First-principles data

Task: estimate the rev-vdW-DF2//r2SCAN+rVV10 result for the reaction Ru(chd)(CO)3 → Ru(chd)(CO)2* + CO (Ru(chd)(CO)3 = tricarbonyl(1,3-cyclohexadiene)ruthenium) on Si(100)-(2×1) with two H per dimer, one on each dimer atom (1.18 nm² cell) (remark: r2SCAN+rVV10 missed its lab check on barriers).
Answer: activation barrier (from the adsorbed state) 1.46 eV and transition-state energy (relative to the separated reactants) 1.00 eV

Task: estimate the HSE06-D3(BJ)//r2SCAN+rVV10 result for the etch step (*O)3Si(CF3) + HF(g) → (*O)3SiF + CHF3(g) (HF replacing CF3) on α-cristobalite SiO2(101) with 4.9 single silanols per nm² (1.63 nm² cell) (remark: r2SCAN+rVV10 missed its lab check on barriers).
Answer: activation barrier (from the adsorbed state) 2.58 eV, transition-state energy (relative to the separated reactants) 1.92 eV and reverse barrier (from the adsorbed products) 3.94 eV